compound & system & functional & remark & ¹⁷O quadrupolar coupling constant C_Q [MHz] & η$_Q$ \\
\hline
low-density amorphous structure of InGaZnO$_4$ at 4.75 grams per cubic centimetre & O atom (bonded to 1 In, 1 Ga and 1 Zn; 3.85 Å from the defect) at interstitial H (charge +1; as a hydroxyl; nearest metals In at 2.5 Å, In at 2.5 Å, Zn at 2.6 Å, In at 2.7 Å and In at 2.7 Å) & r2SCAN meta-GGA & such values missed their lab check; a learned potential made the glass & 4.06 & 0.18 \\